With RPBE//rev-vdW-DF2, we obtain for C2H4 adsorbed on Ir(111) precovered with 3.9 CO per nm² (1.03 nm² cell) (remark: the same calculation in rev-vdW-DF2 missed its lab check on clean surfaces) an Ead (negative = bound) of -0.19 eV and a shift in adsorption energy vs. the clean surface (positive if weaker) of 0.41 eV.
With r2SCAN+rVV10, we obtain for H₂S(ads) on surface-fluorinated monoclinic-phase HfO₂(1̄11) with 18.3 F per 100 Å² (coverage 0.76 per nm², intact) (remark: not checked against measurements; the surface is metastable, as it has a lower form; a bond of the surface opens) an energy of adsorption, negative when adsorption is favorable of -0.66 eV.
Calculations on atomic fluorine on the bare germanium (100) surface with p(2×2) tilted dimers (coverage 0.78 per nm²) with ωB97M-V//r2SCAN+rVV10 (remark: the same calculation in r2SCAN+rVV10 missed its lab check) yield an energy of adsorption, negative when adsorption is favorable of -4.46 eV and a ΔE_ads relative to ½ F₂(g) of -3.64 eV.
Calculations on AlMe3 adsorbed on amorphous Al2O3 with 7.2 OH per nm² (coverage 0.90 per nm², intact) with HSE06-D3//r2SCAN+rVV10 (remark: not checked against measurements; one small patch, and a learned potential made the glass; counts from the monomer, though the vapour can be largely dimers; the surface is metastable, as it has a lower form; at best metastable, as a reacted form is lower in r2SCAN+rVV10; a bond of the surface opens) yield an energy of adsorption, negative when adsorption is favorable of -1.93 eV.
Calculations on adsorbed H₂S on clean GaAs(110) (coverage 0.74 per nm², intact) with ωB97M-V//r2SCAN+rVV10 (remark: the same calculation in r2SCAN+rVV10 missed its lab check) yield an energy of adsorption, negative when adsorption is favorable of -0.75 eV.
Calculations on SiMe3F adsorbed on Si(111), with one H on each top Si atom (coverage 0.87 per nm², intact) with r2SCAN+rVV10 (remark: not checked against measurements) yield an energy of adsorption, negative when adsorption is favorable of -0.25 eV.
With r2SCAN+rVV10, we obtain for tBuCOOH adsorbed on bare RuO2(110) (coverage 0.85 per nm², intact) (remark: this method missed its lab check; the slab's magnetism is unchecked; the slab's magnetism is probably much exaggerated; at best metastable, as a reacted form is lower in r2SCAN+rVV10) an energy of adsorption, negative when adsorption is favorable of -1.01 eV.
With r2SCAN+rVV10 in VASP, we obtain for SiMe3(OMe) adsorbed on bare α-MoO3(010) (coverage 0.77 per nm², intact) (remark: not checked against measurements; at best metastable, as a reacted form is lower in r2SCAN+rVV10) an energy of adsorption, negative when adsorption is favorable of -0.36 eV.